Simulation summary

Task: estimate the r²SCAN result for NiAl₂O₄ (nickel aluminate) in #122 (plane: (0 1 0), along: 1 0 0).
Answer: shear strength of the perfect crystal 32.0 GPa and shear strain at peak stress 25 %

Task: estimate the r²SCAN result for FeRhAl₂ in #123 (plane: (0 0 1), along: 1 0 0).
Answer: shear strength of the perfect crystal 18.1 GPa and shear strain at peak stress 20 %